Computed values

rev-vdW-DF2 gives Ga2 S1 Te1 (P$\bar{3}$m1) a volume of 26.2 Å³/atom.